* AlGa₃P₄ [P-43m], Cr substitutional on Ga (Cr_{Ga}), ordered alloy: HSE06 distance from the Cr atom to its nearest neighbour, P (charge +1) 2.33 Å, displacement of the Cr atom from the lattice site (charge +1) 0.01 Å, distance from the Cr atom to its nearest neighbour, P (charge 0) 2.36 Å, displacement of the Cr atom from the lattice site (charge 0) 0.12 Å, distance from the Cr atom to its nearest neighbour, P (charge -1) 2.41 Å, displacement of the Cr atom from the lattice site (charge -1) 0.01 Å
* AlInP₂ [P-4m2], Zn substitutional on Al (Zn_{Al}), using elemental reference phases for the atomic chemical potentials: r2SCAN with HSE06 band edges (remark: not checked against measurements) formation energy with Fermi level in mid gap 0.87 eV, most stable charge with Fermi level in mid gap -1 e
* amorphous ternary oxide containing gallium and zinc in a mole ratio of 2 to 1, O atom (neighbours Ga at 1.79 Å (which has 4 O), Ga at 1.82 Å (4 O), Zn at 2.10 Å (5 O); 3.01 Å from the defect) at an O vacancy (charge +2; the missing O was bonded to 3 Ga; nearest metals Ga at 2.0 Å, Ga at 2.5 Å, Ga at 3.1 Å, Ga at 3.5 Å and Ga at 3.5 Å), broadening = 1 eV, energy calibrated to expt. ZnO peak: r2SCAN with half a core hole (remark: such values missed their lab check; a learned potential made the glass) onset of the O K-edge absorption (where the cross-section reaches 0.25 Mb) 532.42 eV, centroid of the O K-edge absorption (over 528 to 548 eV) 539.09 eV, peak energy of the O K-edge absorption (1st of 3 peaks) 535.8 eV, peak energy of the O K-edge absorption (2nd of 3 peaks) 539.5 eV, peak energy of the O K-edge absorption (3rd of 3 peaks) 544.8 eV
* monoclinic zirconium dioxide [P2₁/c], Cl-Ga pair (Cl_{O}–Ga_{Zr}), most stable geometry for each charge state: HSE06 (remark: not checked against measurements) lowest principal value of the elastic dipole (positive if it expands the crystal) (charge 0) -2.0 eV, middle principal value of the elastic dipole (positive if it expands the crystal) (charge 0) 10.6 eV, highest principal value of the elastic dipole (positive if it expands the crystal) (charge 0) 16.0 eV
* amorphous ternary oxide containing indium and gallium in a mole ratio of 2 to 1, Ga atom (neighbours O at 1.87, 1.91, 1.96 and 2.24 Å; H at 1.64 Å; nearest metal Ga at 2.81 Å; 1.64 Å from the defect) at an O vacancy holding one H (charge +1; as H on metal; the missing O was bonded to 2 In and 2 Ga; nearest metals Ga at 1.8 Å, In at 2.2 Å, Ga at 2.3 Å, In at 2.4 Å and Ga at 3.4 Å): HSE06 ΔSCF on r2SCAN geometries (remark: not checked against measurements; a learned potential made the glass; the structure isn't a minimum in HSE06; without the cell's charged background, about 0.2 eV higher per unit of positive charge) core-level Ga 2p binding-energy shift (relative to its element's mean in the defect-free film) 0.13 eV
* Si₄O₅N₂/Si(001), Si dangling bond (backed by three Si, a centre of the Pb family) with added O near the interface, depth in Si = 0.9 Å, relative to interface 1: HISS (remark: one site in one model; the site was built around H, so may be tight; a lower structure may be missing; the passivant also bonds to other atoms; its rebonding leaves an atom further out short of a bond; not checked against measurements) passivation reaction energy (negative if exothermic) exchanging atoms with O2 molecules (Fermi level at mid-gap of Si) -3.90 eV, passivation reaction energy (negative if exothermic) from H2O, releasing H2 (Fermi level at mid-gap of Si) -1.14 eV
* titanium [P6₃/mmc], free-standing (10-11) nanofilm (thickness 0.45 nm), 4 atomic layers thick, both Ti surface layers 0.37 Å above the subsurface layer as cut, current in the [11-2-3] direction at 300 K: RPBE on rescaled r2SCAN geometries (remark: not checked against measurements; very sensitive to the Fermi level) ballistic conductance per width 0.791 G₀/nm, ballistic conductance per cross-sectional area 0.136 ×10¹⁵ S/m², ratio to the bulk's ballistic conductance per area 0.203, ratio to the bulk's conductivity (at the same constant relaxation time) 0.236, share of the ballistic conductance in the better-conducting spin channel 50 %
* perovskite phase of PbTiO₃, film orientation: (111), biaxial strain: 0%, space group: Cm, No. 8: r2SCAN+rVV10 (remark: not checked against measurements) share of O in the valence band edge 0.66, share of Pb in the valence band edge 0.33, share of Ti in the conduction band edge 0.96
* MeCp-precovered Rh(111) (1.9 ligands/nm²) with adsorbed CHOH, slab area 1.57 × 10⁻¹⁴ cm² per cell: RPBE//rev-vdW-DF2 (remark: the same calculation in rev-vdW-DF2 missed its lab check on clean surfaces) formation energy (against CH4(g), H2O(g) and H2(g)) 2.07 eV
* baddeleyite-type hafnia, N-Nb pair (N_{O}–Nb_{Hf}), charge +1, spin 1/2, on the O site with 3 Hf at a mean 2.08 Å, about C1 symmetry, nucleus: Nb with 6 O at 1.92 to 2.20 Å and 1 N at 2.01 Å, part of the defect, 2.01 Å from the atom with the most spin: r2SCAN on HSE06 geometries (remark: this charge is never the stable one) net spin on the atom (in its Voronoi cell) -0.023 electrons
* vapor-phase SiF₂ insertion into a bond of RuCl₂(CO)₃ producing Ru(SiClF₂)Cl(CO)₃: r2SCAN-D4//ωB97X-D3(BJ) (remark: the same calculation in ωB97M-V missed its lab check on transition metals' reaction enthalpies) reaction enthalpy at 298 K -294.4 kJ/mol
* α-Al2O3 [R-3c], Hf on Al's site next to Si on Al's site, charge 0, atom: Si with 3 O at 1.72 Å, part of the defect: r2SCAN ΔSCF (remark: such values missed their lab check; the frozen core may make Si's shifts 10 to 20% too large) core-level Si 2p binding-energy shift (relative to Si on Al's site at charge +1) -3.07 eV, initial-state part of the Si 2p shift (relative to Si on Al's site at charge +1) -2.89 eV, final-state (screening) part of the Si 2p shift (relative to Si on Al's site at charge +1) -0.18 eV
* amorphous In₂O₃, In atom (neighbours O at 2.08, 2.14, 2.26, 2.29 and 2.32 Å; H at 1.85 Å; nearest metal In at 3.04 Å; 1.85 Å from the defect) at an O vacancy holding one H (charge -1; as H on metal; the missing O was bonded to 4 In; nearest metals In at 1.9 Å, In at 2.2 Å, In at 2.4 Å, In at 2.4 Å and In at 3.4 Å): r2SCAN (remark: such values missed their lab check, which had only other elements; a learned potential made the glass; it may ionize in a larger cell; metals trap two of the electrons, and in HSE06 such forms are almost never as stable as charge +1; includes a lasting rearrangement of the glass) quadrupole coupling C_Q of ¹¹⁵In -276 MHz, field-gradient asymmetry η 0.56
* H-terminated Si(110) (apart from the reaction site), band of the scissor of SiH2 bonded to C and Ge (one mode per cell) at the reacting site after the step SiH3CH3(g) → SiH2CH3* + H* (at two bonded surface atoms (bare Ge and bare Ge)), computational cell 1.3 nm² in area: r2SCAN+rVV10 (remark: the product may have lower forms) harmonic wavenumber 938 cm-1, harmonic wavenumber with D in place of H 687 cm-1
* 4H-silicon carbide [P6₃mc], B-Sc pair (B_{C}–Sc_{Si}), 4H polytype, charge -1, spin 1/2, on the hexagonal site of C and the quasi-cubic site of Si, about Cs symmetry, nucleus: Sc with 3 C at 2.11 to 2.15 Å and 1 B at 2.15 Å, part of the defect, 2.15 Å from the atom with the most spin: r2SCAN on HSE06 geometries (remark: not checked against measurements) quadrupole coupling eQVzz/h of ⁴⁵Sc -15.7 MHz
* wurtzite AlN [P63mc], O on N's site next to Y on Al's site, charge +1, atom: Y with 4 N at 2.14 to 2.87 Å and 1 O at 2.19 Å, part of the defect: r2SCAN ΔSCF (remark: such values missed their lab check, which had only other elements) core-level Y 3d binding-energy shift (relative to Y on Al's site at charge 0) 1.11 eV, initial-state part of the Y 3d shift (relative to Y on Al's site at charge 0) 1.08 eV, final-state (screening) part of the Y 3d shift (relative to Y on Al's site at charge 0) 0.03 eV
* a bilayer of α-In2Se3-type In2Te3 (fourfold side down) in AbBcA BaAcB stacking, sites lettered from the bottom, anions in capitals: LDA (remark: not checked against measurements; rough, as the gap is nearly or fully closed; a layer's own planes slip at some shifts, so it may keep its form only by symmetry) interlayer spacing between the facing atomic planes 3.005 Å, electrostatic potential step (vacuum above minus below) -1474.8 mV, interlayer shear mode of rigid layers 12.3 cm-1, interlayer breathing mode of rigid layers 20.6 cm-1
* the gas-phase ion-pair formation e⁻ + TiF4(NH3) → TiF4⁻ + NH3⁺ + e⁻: CCSD(T)//ωB97X-D3(BJ) (remark: not checked against measurements) thermochemical threshold energy at 0 K 9.29 eV
* rhombohedral LAO [R-3c], Mg-N pair (Mg_{Al}–N_{O}), most stable geometry for each charge state: DD-r2SCAN (remark: not checked against measurements) transition level above valence band (+3/+2) 1.66 eV
* surface formed by adsorbing 7.1 S per nm² on clean NiSi(010) (Miller indices in the Pnma cell whose shortest axis is b), periodic surface cell, 1.13 nm² in area: r2SCAN+rVV10 (remark: a rebuilt layer, which a real surface needn't reach; the starting surface has a lower form) mean Bader charge (added S bonded to 1 Ni and 2 Si) -1.10 e, mean S-Ni bond length (added S bonded to 1 Ni and 2 Si) 2.291 Å, mean S-Si bond length (added S bonded to 1 Ni and 2 Si) 2.266 Å
* NaCl-type MgO–BeO superlattice with (111) orientation, 1 and 1 cation planes in turn, stress-free, space group R3: r2SCAN+rVV10 (remark: not checked against measurements; the rock-salt cell is probably only metastable; the structure is a saddle, not a minimum) mean bond length of Mg 2.038 Å, shortest bond of Mg 1.966 Å, effective coordination number of Mg 5.9, largest displacement of Mg from its ideal site 0.12 Å, mean bond length of Be 1.703 Å, shortest bond of Be 1.592 Å
* gaseous RhCp(CO)(PH3), name: carbonyl(cyclopentadienyl)(phosphine)rhodium: G0W0@ωB97X-D3(BJ)//ωB97X-D3(BJ) (remark: not checked against measurements) binding energy of occupied level 19 (counted from the highest, with levels of like energy grouped) 26.9 eV, binding energy of occupied level 20 (counted from the highest, with levels of like energy grouped) 33.6 eV
* hexagonal lanthana [P-3m1], Ge-H pair (Ge_{La}–Hᵢ), charge +2, C1 symmetry, local vibrational mode: the 3rd highest of 3 found about its light atoms, a bend or wag of H across its bond to O: r2SCAN isotope shift of the harmonic wavenumber (¹⁸O in place of ¹⁶O at a nearby O) -5.5 cm-1
* amorphous SiO₂ surface with OH at an areal density of 4.1 nm⁻², C atom (in C12H33HfN4; bonded to 3 H and N; C-N 1.48 Å) of reacted Hf(NEtMe)4 (turned into C12H33HfN4 (with H from the slab, on O)), surface coverage 0.69 nm⁻²: r2SCAN ΔSCF on r2SCAN+rVV10 geometries (remark: not checked against measurements; one small patch, and a learned potential made the glass; the surface is metastable, as it has a lower form; other products may be lower) core-level C 1s binding-energy shift (relative to C bonded to 3 H and N in gaseous Hf(NEtMe)4, a mean over 4 such atoms) -0.14 eV, initial-state part of the C 1s shift (relative to C bonded to 3 H and N in gaseous Hf(NEtMe)4, a mean over 4 such atoms) 0.48 eV, final-state (screening) part of the C 1s shift (relative to C bonded to 3 H and N in gaseous Hf(NEtMe)4, a mean over 4 such atoms) -0.62 eV